Computed values

r2SCAN run on BaPd2Al2 in I4/mmm finished: density = 6.11 g/cm³, energy above competing phases = 64 meV/atom, cohesive energy = 4.18 eV/atom, states at Fermi level = 0.46 per eV per atom
r2SCAN run on Y3Fe4Rh2Ge2Si4 in I4/mmm finished: density = 6.48 g/cm³, energy above competing phases = 17 meV/atom, cohesive energy = 5.29 eV/atom, states at Fermi level = 0.38 per eV per atom
r2SCAN run on CaNb6Ga in Cmcm finished: density = 6.87 g/cm³, energy above competing phases = 39 meV/atom, cohesive energy = 5.55 eV/atom, states at Fermi level = 1.18 per eV per atom
PBEsol run on Mn2MoSi in Fm-3m finished: density = 8.30 g/cm³, energy above competing phases = 29 meV/atom, states at Fermi level = 0.53 per eV per atom
r2SCAN run on MgTiNb2 in P4/nmm finished: density = 5.63 g/cm³, energy above competing phases = 36 meV/atom, cohesive energy = 4.78 eV/atom, states at Fermi level = 1.21 per eV per atom
r2SCAN+rVV10 run on Ba2HgAs2 in Cmc21 finished: density = 6.45 g/cm³, energy above competing phases = -29 meV/atom, cohesive energy = 3.35 eV/atom
r2SCAN+U run on Cu3VO6 in Cmc21 finished: density = 4.47 g/cm³, energy above competing phases = 87 meV/atom
r2SCAN+U+rVV10 run on MnSnVO6 in P2/c finished: density = 5.64 g/cm³, energy above competing phases = 26 meV/atom
r2SCAN run on Sc6CdGaC2 in Fm-3m finished: density = 4.31 g/cm³, energy above competing phases = 12 meV/atom, cohesive energy = 4.99 eV/atom, states at Fermi level = 0.79 per eV per atom
r2SCAN+U+rVV10 run on CoB2O3F(NO3) in R3 finished: density = 2.99 g/cm³, energy above competing phases = 45 meV/atom
r2SCAN+rVV10 run on Sn(OH)Br in P31 finished: density = 3.83 g/cm³, energy above competing phases = 51 meV/atom, cohesive energy = 3.57 eV/atom
r2SCAN+rVV10 run on Mg3SbP in Pba2 finished: density = 2.99 g/cm³, energy above competing phases = 25 meV/atom, cohesive energy = 2.98 eV/atom
r2SCAN+rVV10 run on ZnSnS in P3 finished: density = 4.93 g/cm³, energy above competing phases = 83 meV/atom, cohesive energy = 3.31 eV/atom, states at Fermi level = 0.08 per eV per atom
r2SCAN+rVV10 run on MnRh3Sb4 in P21/m finished: density = 8.91 g/cm³, energy above competing phases = 88 meV/atom, cohesive energy = 4.44 eV/atom, states at Fermi level = 0.33 per eV per atom
r2SCAN+rVV10 run on MgAl2Se4 in P-42m finished: density = 3.54 g/cm³, energy above competing phases = 203 meV/atom, cohesive energy = 3.82 eV/atom
r2SCAN run on YFeGeH in P4/nmm finished: density = 6.18 g/cm³, energy above competing phases = -18 meV/atom, cohesive energy = 4.38 eV/atom, states at Fermi level = 0.07 per eV per atom
r2SCAN+rVV10 run on Cd4MnTeSe4 in I-4 finished: density = 5.47 g/cm³, energy above competing phases = 16 meV/atom, cohesive energy = 2.91 eV/atom
r2SCAN+rVV10 run on MgAl2TiO6 in R-3 finished: density = 3.97 g/cm³, energy above competing phases = 35 meV/atom, cohesive energy = 6.43 eV/atom
r2SCAN run on AuGaZrO4 in C2/c finished: density = 7.35 g/cm³, cohesive energy = 5.59 eV/atom
r2SCAN run on Ir2Zn3Sn5 in P21 finished: density = 9.47 g/cm³, energy above competing phases = 88 meV/atom, cohesive energy = 3.62 eV/atom, states at Fermi level = 0.14 per eV per atom
r2SCAN run on magnesium metagermanate perovskite finished: density = 4.99 g/cm³, energy above competing phases = 185 meV/atom, cohesive energy = 4.99 eV/atom [measured: MgGeO3 (ilmenite, R-3): density = 4.97 g/cm³]
r2SCAN+rVV10 run on Bi3GaSe6 in C2/m finished: density = 6.74 g/cm³, cohesive energy = 3.16 eV/atom
r2SCAN run on silicon(IV) oxide (SiO2) in I-42d finished: density = 2.24 g/cm³, energy above competing phases = 6 meV/atom, cohesive energy = 6.44 eV/atom [measured: SiO2 (hexagonal quartz-like): density = 2.65 g/cm³; SiO2 (phase not stated): cohesive energy = 1864.9 kJ/mol (standard enthalpy of atomization)]
r2SCAN+rVV10 run on ScNbF7 in Fmmm finished: density = 3.05 g/cm³, energy above competing phases = 44 meV/atom, cohesive energy = 5.59 eV/atom
r2SCAN+rVV10 run on V3NiSb5 in Fmmm finished: density = 7.68 g/cm³, energy above competing phases = 93 meV/atom, cohesive energy = 3.91 eV/atom, states at Fermi level = 0.29 per eV per atom
r2SCAN+D4 run on NbVSe6 in P21/m finished: density = 6.06 g/cm³, energy above competing phases = 48 meV/atom, states at Fermi level = 0.28 per eV per atom
r2SCAN run on MoRh2Cu in Cmcm finished: density = 11.15 g/cm³, energy above competing phases = 89 meV/atom, cohesive energy = 5.20 eV/atom, states at Fermi level = 0.45 per eV per atom
r2SCAN+U run on BeAlVSiO6 in Pna21 finished: density = 4.11 g/cm³, energy above competing phases = 53 meV/atom
r2SCAN+rVV10 run on ZrSeF2 in P-1 finished: density = 5.11 g/cm³, energy above competing phases = 40 meV/atom, cohesive energy = 5.72 eV/atom
r2SCAN run on ordered Ga0.5Al1.5O3 in Pna21 finished: density = 4.45 g/cm³, energy above competing phases = 20 meV/atom, cohesive energy = 6.05 eV/atom
r2SCAN run on BaCaPtAs2 in Cmcm finished: density = 6.80 g/cm³, energy above competing phases = 85 meV/atom, cohesive energy = 4.24 eV/atom, states at Fermi level = 0.39 per eV per atom
r2SCAN run on AuGaHfO3 in P21/c finished: density = 10.22 g/cm³, energy above competing phases = 70 meV/atom, cohesive energy = 5.96 eV/atom